With MS0, we obtain for GaAlSb2 [R3m] (+2.4% biaxial strain in the (0001) plane) a mean atomic volume of 30.3 Å³/atom. Calculations on C15 CsBi2 with r2SCAN yield a mean atomic volume of 39.1 Å³/atom. Calculations on Cd4SSeTe2 [P-42m, tetragonal] with PBEsol+D3 yield a mean atomic volume of 29.4 Å³/atom. With MACE-MPA-0 (machine-learned potential), we obtain for ZrAuGaSn [P-1, triclinic] a mean atomic volume of 19.7 Å³/atom.